First-principles data

MgSb2O4 (space group P42/mbc), Pm on Sb's site, in the growth that favours it most
functional: r²SCAN with HSE06 band edges
remark: further charges may be stable
formation energy with the Fermi level at midgap: 1.68 eV

LiNbO3-type lithium tantalate, hydrogen interstitial defect (H(i)), in the growth limit that most favours this defect
functional: r²SCAN with HSE06 band edges
formation energy with the Fermi level at midgap: 0.18 eV

AgIn(SO4)2 (space group C2/m), F on O's site, site 4i at 0.27 0 0.11, in the growth that favours it most
functional: r²SCAN with HSE06 band edges
formation energy with the Fermi level at midgap: 1.52 eV

monoclinic barium lanthanum niobium oxide (Ba2LaNbO6) (space group C2/m), oxygen vacancy (V(O)), most favourable growth environment for this defect, position 4i, (x, y, z) = (0.27, 0, 0.2)
functional: r²SCAN with HSE06 band edges
remark: further charges may be stable
formation energy with the Fermi level at midgap: -1.96 eV